Calculated properties

formula, space group, case, theory, theoretical bandgap [eV], expt.
Rh2Ga2Sn, "P-3m1, #164", -, GGA-PBEsol, 0.00, -
Pb5S2Se2Te, "R3m, #160", -, HSE06, 0.73, -
AuGaSe2, "P42/m, #84", -, HSE06, 3.13, -
Ba3Sr3P3ICl2, "Cm, #8", -1.2% biaxial strain in the (001) plane, HLE17, 2.07, -
ScAg2Zn3, "P6/mmm, #191", -, HSE06, 0.00, -
NbCd2, "P6/mmm, #191", -, HISS+SOC, 0.00, -
MgCrO4, "Cmcm, #63", -, optPBE-vdW, 2.21, -
Ba3Mg2As4, "C2/m, #12", at 3 GPa, SOGGA, 0.00, -
KPbSb, "P63mc, #186", -, HSE06, 0.64, -
GaBAs2, "R3m, #160", -, GLLB-SC, 0.60, -
NbWSe3Te, P3m1, -, HSE06+D3(BJ), 0.00, -
MgIn2Se4, "I-42m, #121", -, HSE06, 2.00, -
Zr2AlN, "R-3m, #166", on the lattice of Ti2AlN, LDA, 0.00, -
RbKAu2C4, "P-4m2, #115", -, evGW@r2SCAN, 4.06, -
Cu3VS3Se, "R3m, #160", -, AM05, 0.96, -
BaCoIrCu, "Cm, #8", -, r2SCAN+rVV10, 0.00, -
ZrSn3S3Se5, "P3m1, #156", -, r2SCAN+rVV10, 0.84, -
ZrWSn2Se6S2, "C2/m, #12", -, GGA-PBEsol, 0.00, -
Mg2SiO4, Fd-3m, -3% uniaxial strain along [111], HSE06, 7.03, "unstrained Mg2SiO4 (forsterite, Pnma): band gap 8.7 eV (300 K, normal-incidence specular reflectance)"
AlSiTe3, C2/m, +0.5% biaxial strain in the (001) plane, HSE06, 1.73, -
Au3In, "Pmm2, #25", -, HSE06, 0.00, -
YAgOTe, "R-3m, #166", -, DSH+SOC, 0.83, -
Li2CdSnS4, "I-42m, #121", -1.5% biaxial strain in the (001) plane, RS-DDH, 3.50, "unstrained Li2CdSnS4 (orthorhombic, Pmn21): band gap 3.26 eV"
Hf3ZrMo2N6, "P-6m2, #187", -, MS-PBEl, 0.00, -
Zr4CN3, "Amm2, #38", -, r²SCAN, 0.00, -
LiCd2AlSe4, "I-4, #82", at 2 GPa, evGW0@r2SCAN, 3.28, -
In2GaP2Sb, "Cm, #8", -, HSE06, 0.59, -
As2SSe2, C2/m, -, PBEsol+D3, 0.52, "As2SSe2 (amorphous): optical gap 1.62 eV (298 K, glass; edge at 15% transmission, 0.178 cm thick (absorption about 8 cm-1), optical transmission)"
SnGeSiN4, "Imma, #74", -, HSE06, 2.20, -
Ru2Ga3, "I4/mmm, #139", on the lattice of Ru2Al3, r²SCAN, 0.00, -
Y2PtCu, Amm2, on the lattice of La2PtCu, HISS, 0.00, -
MgY2N, "P63/mmc, #194", -, HSE06, 0.00, -